Calculated properties

When a Ga atom (neighbours O at 1.85, 1.90 and 1.92 Å; H at 1.57 Å; nearest metal Ga at 2.94 Å; 1.57 Å from the defect) at an O vacancy holding one H (charge 0; as H on metal; the missing O was bonded to 1 Ga and 3 Zn; nearest metals Ga at 1.9 Å, Zn at 2.4 Å, Zn at 2.6 Å, Ga at 2.8 Å and Zn at 2.9 Å) in a-Ga-Zn-O (cation ratio Ga:Zn = 1:1) is calculated with HSE06 on r²SCAN geometries (remark: a learned potential made the glass; this form is never the stable one in HSE06), the s-projected atomic spin population (PAW sphere) is 0.003 electrons, the p contribution to the atom's net spin in its projector augmented-wave (PAW) sphere is 0.005 electrons and the spin-up minus spin-down d occupation in the atom's PAW sphere is 0.000 electrons.
When a Ga atom (neighbours O at 1.82, 1.86, 1.86 and 1.86 Å; nearest metal Zn at 2.97 Å; 4.38 Å from the defect) at an O vacancy (charge +1; the missing O was bonded to 2 In and 1 Zn; nearest metals Zn at 1.9 Å, In at 2.2 Å, In at 2.5 Å, Zn at 2.8 Å and Zn at 3.1 Å) in amorphous InGaZnO4 cooled from the melt at 270 K/ps is calculated with r2SCAN meta-GGA (remark: a learned potential made the glass; this form is never the stable one in HSE06), the s-projected atomic spin population (PAW sphere) is 0.002 electrons, the p contribution to the atom's net spin in its projector augmented-wave (PAW) sphere is 0.002 electrons and the spin-up minus spin-down d occupation in the atom's PAW sphere is 0.002 electrons.
When an In atom (neighbours O at 2.01, 2.11, 2.12, 2.20 and 2.57 Å; H at 2.21 Å; nearest metal In at 3.36 Å; 2.21 Å from the defect) at an O vacancy holding two H (charge +1; as H2; the missing O was bonded to 3 Ga; nearest metals Ga at 1.8 Å, Ga at 2.2 Å, Ga at 2.3 Å, Ga at 3.3 Å and In at 3.4 Å) in a-In-Ga-O (cation ratio In:Ga = 1:1) is calculated with LAK on r²SCAN geometries (remark: a learned potential made the glass; it may ionize in a larger cell; this form is never the stable one in HSE06), the s-projected atomic spin population (PAW sphere) is 0.040 electrons, the p contribution to the atom's net spin in its projector augmented-wave (PAW) sphere is 0.032 electrons and the spin-up minus spin-down d occupation in the atom's PAW sphere is 0.007 electrons.
We ran LAK on r²SCAN geometries on a Ga atom (neighbours O at 1.88, 1.88, 1.96 and 2.00 Å; nearest metal In at 3.00 Å; 2.04 Å from the defect) at an O vacancy (charge +1; the missing O was bonded to 1 In and 2 Ga; nearest metals In at 2.0 Å, Ga at 2.0 Å, Ga at 3.1 Å, Ga at 3.1 Å and Ga at 3.5 Å) in amorphous In-Ga oxide (In:Ga = 1:5) (remark: a learned potential made the glass; this form is never the stable one in HSE06) and found that its s-projected atomic spin population (PAW sphere) is 0.051 electrons, its p contribution to the atom's net spin in its projector augmented-wave (PAW) sphere is 0.054 electrons and its spin-up minus spin-down d occupation in the atom's PAW sphere is 0.011 electrons.
We ran LAK on r²SCAN geometries on an O atom (neighbours Ga at 1.86 Å (which has 4 O), Ga at 1.89 Å (3 O), Ga at 1.97 Å (4 O); 2.46 Å from the defect) at an O vacancy (charge +1; the missing O was bonded to 2 Ga and 2 Zn; nearest metals Ga at 1.8 Å, Ga at 2.0 Å, Zn at 2.5 Å, Zn at 2.5 Å and Zn at 2.8 Å) in a-Ga-Zn-O (cation ratio Ga:Zn = 2:1) (remark: a learned potential made the glass; this form is never the stable one in HSE06) and found that its s-projected atomic spin population (PAW sphere) is 0.018 electrons and its p contribution to the atom's net spin in its projector augmented-wave (PAW) sphere is 0.056 electrons.
When an In atom (neighbours O at 2.11, 2.11, 2.12, 2.20 and 2.24 Å; nearest metal Zn at 3.10 Å; 8.13 Å from the defect) at an O vacancy (charge +1; the missing O was bonded to 1 In and 2 Zn; nearest metals In at 2.0 Å, Zn at 2.5 Å, Zn at 2.9 Å, Zn at 2.9 Å and Zn at 3.0 Å) in amorphous In-Ga-Zn oxide (In:Ga:Zn = 1:3:6) is calculated with LAK on r²SCAN geometries (remark: a learned potential made the glass; it may ionize in a larger cell; this form is never the stable one in HSE06), the s-projected atomic spin population (PAW sphere) is 0.001 electrons, the p contribution to the atom's net spin in its projector augmented-wave (PAW) sphere is 0.000 electrons and the spin-up minus spin-down d occupation in the atom's PAW sphere is 0.000 electrons.
We ran r2SCAN meta-GGA on a Ga atom (neighbours O at 1.84, 1.84 and 1.89 Å; nearest metal Zn at 2.91 Å; 1.83 Å from the defect) with the most spin in its sphere at an O vacancy (charge +1; the missing O was bonded to 2 Ga and 2 Zn; nearest metals Ga at 1.8 Å, Ga at 1.9 Å, Zn at 2.5 Å, Zn at 2.7 Å and Zn at 3.3 Å) in amorphous phase of In-Ga-Zn-O with 1:1:4 cation stoichiometry (remark: a learned potential made the glass; it may ionize in a larger cell; this form is never the stable one in HSE06) and found that its s-projected atomic spin population (PAW sphere) is 0.099 electrons, its p contribution to the atom's net spin in its projector augmented-wave (PAW) sphere is 0.085 electrons and its spin-up minus spin-down d occupation in the atom's PAW sphere is 0.006 electrons.
We ran HSE06 on r²SCAN geometries on a Zn atom (neighbours O at 1.96, 1.98, 2.03 and 2.03 Å; nearest metal Zn at 3.08 Å; 2.02 Å from the defect) at an O vacancy (charge +1; the missing O was bonded to 2 Ga and 1 Zn; nearest metals Ga at 1.5 Å, Ga at 1.8 Å, Zn at 2.0 Å, In at 3.2 Å and Zn at 3.2 Å) in amorphous phase of In-Ga-Zn-O with 1:1:2 cation stoichiometry (remark: a learned potential made the glass; the structure isn't a minimum in HSE06; this form is never the stable one in HSE06) and found that its s-projected atomic spin population (PAW sphere) is -0.003 electrons, its p contribution to the atom's net spin in its projector augmented-wave (PAW) sphere is -0.001 electrons and its spin-up minus spin-down d occupation in the atom's PAW sphere is 0.009 electrons.